Simulation summary

formula, space group, system, functional, remark, result
a free-standing (110) film of 6 cation layers cut from tetragonal (P42/nmc) HfO2, -, "indexed on a 3.6 × 3.6 × 5.2 Å cell, with 2 × (O added as a peroxide) on each face per 26 Å² cell", HSE06 on r2SCAN+rVV10 geometries, not checked against measurements; it may have no barrier to the lower form; only metastable, "surface energy (mean of both faces, relative to the crystal and free O2 at 0 K) 2.0 J/m2; energy relative to the bulk monoclinic (P21/c) phase and free O2 at 0 K 699.2 meV per cation; magnitude of the difference between its faces' vacuum levels 0.01 eV"
a free-standing (101) film of 6 cation layers cut from rutile (P42/mnm) GeO2, -, "2×1 cell, with 2 × (O replaced by 2 F) on each face per 46 Å² cell", r2SCAN on r2SCAN+rVV10 geometries, not checked against measurements, "surface energy (mean of both faces, relative to the crystal and free HF and H2O at 0 K) 0.6 J/m2; energy relative to the bulk rutile (P42/mnm) phase and free HF and H2O at 0 K 145.7 meV per cation; energy change from the bare film (per O replaced by 2 F, taking up HF and giving off H2O, negative if favorable) -1.716 eV; magnitude of the difference between its faces' vacuum levels 0.00 eV"
unsupported 12-cation-layer (011) slab cleaved from ferroelectric o-Hf0.5Zr0.5O2 (Pca21), -, "polar axis along c, alternating Hf and Zr planes, 3 H2O adsorbed on each surface and 1 H⁺ transferred from the positive to the negative surface per 37 Å² cell", one-shot HSE06 on r2SCAN+rVV10 orbitals and geometries, not checked against measurements, "surface energy (mean of both faces, relative to the crystal and free H2O at 0 K) -0.1 J/m2"
metallic rhodium, "Fm-3m, cubic", "(210) face, unreconstructed (110) vicinal", DFT (PBEsol), not checked against measurements, surface energy 3.0 J/m2
"isolated (0001)-oriented La2O3 film with 4 cation layers, taken from the hexagonal P-3m1 structure", -, "each face with 1 O swapped for 2 F apiece per 53 Å² cell, 2 × 2 lateral supercell, indexing cell 3.9 × 3.9 × 6.1 Å", LDA on r2SCAN+rVV10 geometries, not checked against measurements; it may have no barrier to the lower form; only metastable, "surface energy (mean of both faces, relative to the crystal and free HF and H2O at 0 K) 0.2 J/m2; energy relative to the bulk hexagonal (P-3m1) phase and free HF and H2O at 0 K 87.1 meV per cation; energy change from the bare film (per O replaced by 2 F, taking up HF and giving off H2O, negative if favorable) -2.527 eV; magnitude of the difference between its faces' vacuum levels 0.06 eV"
2-cation-layer free-standing (100) slab of α-PbO2-structured SnO2 (Pbcn), -, "bare slab, Miller indices for a 4.7 × 5.7 × 5.2 Å cell", one-shot HSE06 on r2SCAN+rVV10 orbitals and geometries, not checked against measurements, surface energy (mean of both faces) 1.7 J/m2; energy relative to the bulk rutile (P42/mnm) phase 1656.3 meV per cation; energy of the crystal that it was cut from relative to the bulk rutile (P42/mnm) phase 59.5 meV per cation